With PBE, we obtain for cubic RbBr (rubidium bromide) (Fm-3m) (on the lattice of RbI) an avg. NN distance r_NN of 3.746 Å and a mean bond length between the Br site and its 6 nearest neighbours of 3.746 Å.
Calculations on trigonal Zn2SeTe (P3m1) (+2% biaxial strain in the (10-10) plane, other dimensions held) with PBE yield an avg. NN distance r_NN of 2.567 Å, a shortest center-to-vertex distance in the Te coordination polyhedron of 2.651 Å and a d_max from Te to its first coordination shell of 2.724 Å.
With LDA, we obtain for Mn2Co4GeSb (R-3m) (-3% biaxial strain in the (0001) plane, other dimensions held) an avg. NN distance r_NN of 2.382 Å, a shortest center-to-vertex distance in the Ge coordination polyhedron of 2.355 Å and a d_max from Ge to its first coordination shell of 2.394 Å.
With PBEsol, we obtain for TaWN2 (P-6m2) (-2.25% biaxial strain in the (10-10) plane, other dimensions held) an avg. NN distance r_NN of 2.155 Å, a shortest center-to-vertex distance in the N coordination polyhedron of 2.148 Å and a d_max from N to its first coordination shell of 2.181 Å.
Calculations on monoclinic Pb4SSeTe2 (P2/m) (+1.8% shear strain between [100] and [010]) with PBE yield an avg. NN distance r_NN of 3.102 Å, a shortest center-to-vertex distance in the Te coordination polyhedron of 3.227 Å and a d_max from Te to its first coordination shell of 3.288 Å.
Calculations on monoclinic In2Al5PAs6 (Cm) (+5.4% shear strain between [100] and [010]) with r2SCAN yield an avg. NN distance r_NN of 2.455 Å, a shortest center-to-vertex distance in the In coordination polyhedron of 2.593 Å and a d_max from In to its first coordination shell of 2.633 Å.
With LDA, we obtain for monoclinic GaB2N2As (Cm) (+2.4% biaxial strain in the (001) plane, other dimensions held) an avg. NN distance r_NN of 1.732 Å, a shortest center-to-vertex distance in the N coordination polyhedron of 1.570 Å and a d_max from N to its first coordination shell of 1.813 Å.
Calculations on orthorhombic FePtPdNi (Pmmm) (+2% uniaxial strain along [010], other dimensions held) with PBEsol yield an avg. NN distance r_NN of 2.631 Å, a shortest center-to-vertex distance in the Pt coordination polyhedron of 2.631 Å and a d_max from Pt to its first coordination shell of 2.716 Å.
Calculations on rhombohedral Co3InSnS2 (R-3m) (+1.5% shear strain between [11-20] and [0001]) with PBE yield an avg. NN distance r_NN of 2.313 Å, a shortest center-to-vertex distance in the S coordination polyhedron of 2.161 Å and a d_max from S to its first coordination shell of 2.170 Å.
Calculations on hexagonal In2ScGaO6 (P-6m2) (on the lattice of In2ScAlO6) with PBEsol yield an avg. NN distance r_NN of 2.015 Å and a mean bond length between the Ga site and its 5 nearest neighbours of 1.935 Å.
With PBE, we obtain for a sheet of Sc2Se2Te (-0.75% biaxial strain in its plane) an avg. NN distance r_NN of 2.748 Å, a thickness excluding van der Waals radii of 6.521 Å, a shortest center-to-vertex distance in the Sc coordination polyhedron of 2.623 Å and a d_max from Sc to its first coordination shell of 2.879 Å.
With PBE, we obtain for orthorhombic PbZrO3 (PZO) (Amm2) (-3% biaxial strain in the (001) plane, other dimensions held) an avg. NN distance r_NN of 2.091 Å, a shortest center-to-vertex distance in the Zr coordination polyhedron of 2.004 Å and a d_max from Zr to its first coordination shell of 2.199 Å.